Computed values

- zinc silicate-II, substitutional Rh on the Si site (Rh_{Si}), 1 out of 6: DFT-r2SCAN c-axis length 6.449 Å, average bond length at the dopant site (4 nearest neighbors) 1.911 Å, ΔV/V (per-atom volumes) 0.863 %
- Cu2Pd3O8 (Imm2): DFT-r2SCAN volume 11.4 Å³/atom
- ordered InP0.75Sb0.25 (P1), substitutional Al on the In site (Al_{In}) (site 1 of 8), 1 out of 16: DFT (LDA) (remark: doubtful: it includes the strain energy of another functional's geometry) substitution energy E_sub -0.51 eV
- V11W2 (R-3m), neutral W vacancy, 52-atom cell, W-rich: PET-OMAD-S (machine-learned potential) E_form 4.57 eV